Computed values

single H2 molecule in an interstitial position in amorphous 5:1 Ga-Zn oxide, averaged over void-adjacent sites
functional: r²SCAN
remark: a learned potential made the glass; not checked against measurements
minimum energy barrier for a single hop from H2 to one H on a metal atom plus a hydroxyl, charge 0: 0.86 eV
lowest Em (single H2 hop, q = 0): 0.91 eV

V_O+2H complex in a-InGaO (In:Ga = 3:1), site-averaged value
functional: HSE06 (relaxed in HSE06)
remark: a learned potential made the glass; not checked against measurements; only 4 of 8 sites gave a value; a larger cell would probably lower r2SCAN's barrier at most sites
min. single-hop barrier (2 metal-bound H → H2, charge 0): 1.24 eV

H_i in a-In-Ga-O (In:Ga = 1:2), site-averaged value
functional: HSE
remark: a learned potential made the glass; not checked against measurements; in r2SCAN it would probably ionise first at some sites; a larger cell would probably lower r2SCAN's barrier at most sites
min. single-hop energy barrier for hydroxyl formation from H bound to metal, charge state -1: 1.29 eV

interstitial H in amorphous In-Ga-Zn oxide (In:Ga:Zn = 1:4:1), mean over sites
functional: HSE06 (relaxed in HSE06)
remark: a learned potential made the glass; not checked against measurements
Em,min for one proton hop to another O, q = +1: 0.69 eV

O-site H (H_O) in a low-density amorphous InGaZnO4 model (4.75 g/cm³), 7 sites averaged, local shell In2Ga1
functional: HSE
remark: a learned potential made the glass; not checked against measurements
min. single-hop energy barrier for hydroxyl formation from H bound to metal, charge state +1: 1.27 eV

H_i in a-In-Zn-O (In:Zn = 1:1), site-averaged value
functional: HISS
remark: a learned potential made the glass; not checked against measurements
Em,min for one proton hop to another O, q = +1: 0.77 eV

an O vacancy holding one H in amorphous Ga-Zn oxide (Ga:Zn = 1:1), mean over 5 sites with 1 Ga + 3 Zn around the site
functional: HSE
remark: a learned potential made the glass; not checked against measurements
min. single-hop energy barrier for hydroxyl formation from H bound to metal, charge state +1: 1.48 eV
Ea,min of a single metal-to-metal H hop, q = +1: 1.34 eV

H_O (one H on an O site) in amorphous In-Ga-Zn oxide with In:Ga:Zn = 1:1:4, site-averaged value
functional: HSE06 (relaxed in HSE06)
remark: a learned potential made the glass; not checked against measurements; in r2SCAN it would probably ionise first at some sites
min. single-hop energy barrier for hydroxyl formation from H bound to metal, charge state +1: 1.37 eV
Ea,min of a single metal-to-metal H hop, q = +1: 1.83 eV

missing oxygen atom in amorphous In-Ga oxide with an In-to-Ga atomic ratio of 2:1, site-averaged value
functional: HISS
remark: a learned potential made the glass; not checked against measurements
minimum single-hop barrier for vacancy migration, q = +2: 0.61 eV

interstitial H in amorphous In-Ga-Zn-O with an In:Ga:Zn atomic ratio of 5:1:6, site-averaged value
functional: HSE
remark: a learned potential made the glass; not checked against measurements
Em,min for one proton hop to another O, q = +1: 0.62 eV

an O vacancy holding two H in amorphous Ga-Zn oxide (Ga:Zn = 2:1), mean over sites
functional: HSE06 (relaxed in HSE06)
remark: a learned potential made the glass; not checked against measurements
Ea,min of a single metal-to-metal H hop, q = 0: 0.85 eV
min. single-hop barrier (2 metal-bound H → H2, charge 0): 1.39 eV
lowest single-hop activation energy Ea for hydroxyl formation by one of two metal-bound H, the other staying on a metal (charge 0): 1.78 eV

V_O+2H complex in a-InGaZnO (In:Ga:Zn = 5:1:3), site-averaged value
functional: DD-PBE0
remark: a learned potential made the glass; not checked against measurements
Ea,min of a single metal-to-metal H hop, q = 0: 0.84 eV

an interstitial H2 molecule in amorphous In-Ga oxide (In:Ga = 1:5), mean over sites beside voids
functional: HSE
remark: a learned potential made the glass; not checked against measurements
lowest Em (single H2 hop, q = 0): 0.96 eV
minimum energy barrier for a single hop from H2 to one H on a metal atom plus a hydroxyl, charge 0: 0.84 eV

missing oxygen atom in amorphous In-Zn oxide with an In-to-Zn atomic ratio of 1:3, site-averaged value
functional: DD-PBE0
remark: a learned potential made the glass; not checked against measurements; only 14 of 28 sites gave a value; in r2SCAN it would probably ionise first at most sites; a larger cell would probably lower r2SCAN's barrier at most sites
minimum single-hop barrier for vacancy migration, q = 0: 1.49 eV

missing oxygen atom in amorphous In-Zn oxide with an In-to-Zn atomic ratio of 5:1, site-averaged value
functional: HSE06 (relaxed in HSE06)
remark: a learned potential made the glass; not checked against measurements
minimum single-hop barrier for vacancy migration, q = +2: 0.56 eV

an O vacancy in amorphous In-Ga-Zn oxide (In:Ga:Zn = 2:1:3), mean over 4 sites with 3 In + 1 Zn around the O site
functional: HSE
remark: a learned potential made the glass; not checked against measurements
minimum single-hop barrier for vacancy migration, q = +2: 0.57 eV

an interstitial H2 molecule in amorphous In-Ga-Zn oxide (In:Ga:Zn = 2:1:1), mean over sites beside voids
functional: DD-PBE0
remark: a learned potential made the glass; not checked against measurements
minimum energy barrier for a single hop from H2 to one H on a metal atom plus a hydroxyl, charge 0: 0.55 eV
lowest Em (single H2 hop, q = 0): 0.97 eV

H_i in a-In-Zn-O (In:Zn = 1:2), mean over 5 sites with 3 Zn around the hydroxyl's O
functional: HSE
remark: a learned potential made the glass; not checked against measurements
Em,min for one proton hop to another O, q = +1: 0.75 eV

single H2 molecule in an interstitial position in amorphous 2:1 In-Zn oxide, averaged over void-adjacent sites
functional: HISS
remark: a learned potential made the glass; not checked against measurements; only 4 of 8 sites gave a value
lowest single-hop barrier (charge 0, from one H on metal and a hydroxyl to H2): 0.77 eV
minimum energy barrier for a single hop from H2 to one H on a metal atom plus a hydroxyl, charge 0: 0.61 eV
lowest Em (single H2 hop, q = 0): 0.88 eV

interstitial H in amorphous In-Ga-Zn oxide (In:Ga:Zn = 3:2:1), mean over 3 sites with 1 Ga + 1 Zn around the hydroxyl's O
functional: HSE
remark: a learned potential made the glass; not checked against measurements
Em,min for one proton hop to another O, q = +1: 0.57 eV

interstitial H in amorphous In-Zn oxide (In:Zn = 1:5), mean over sites
functional: DD-PBE0
remark: a learned potential made the glass; not checked against measurements
Em,min for one proton hop to another O, q = +1: 0.66 eV

interstitial H in amorphous In-Ga-Zn oxide (In:Ga:Zn = 4:1:1), mean over sites
functional: HSE06 (relaxed in HSE06)
remark: a learned potential made the glass; not checked against measurements; only 5 of 28 sites gave a value; in r2SCAN it would probably ionise first at most sites; a larger cell would probably lower r2SCAN's barrier at most sites
min. single-hop energy barrier for hydroxyl formation from H bound to metal, charge state -1: 1.22 eV

single H substituting for one O in amorphous Ga–Zn oxide of composition Ga:Zn = 1:5, 5 sites averaged, local shell Ga1Zn2
functional: HSE
remark: a learned potential made the glass; not checked against measurements
min. single-hop energy barrier for hydroxyl formation from H bound to metal, charge state +1: 1.28 eV

interstitial H in amorphous In-Ga-Zn-O with an In:Ga:Zn atomic ratio of 1:3:2, site-averaged value
functional: r²SCAN
remark: a learned potential made the glass; not checked against measurements
Em,min for one proton hop to another O, q = +1: 0.69 eV